According to r2SCAN, N-decorated O vacancy near the interface of amorphous HfO₂ on amorphous SiO₂ (z = 0.3 Å into amorphous HfO₂, with z = 0 at interface 1) (remark: one site in one model; shallow levels aren't counted) has a thermodynamically stable charge state with EF at the valence band maximum of amorphous HfO₂ of 2 e and a thermodynamically stable charge state for EF at the a-HfO₂ CBM of -1 e.